First-principles data

The reaction HfCl4 → HfCl3* + Cl* on non-crystalline Al₂O₃ with an areal fluorine density of 7.2 atoms nm⁻² (simulation cell cross-section 1.11 nm²) was studied in ωB97M-V//r2SCAN+rVV10 (remark: not checked against measurements; one patch of a glass that a learned potential made; the slab has a lower form), where its adsorbed-product state energy with respect to the isolated reactants equals -1.96 eV.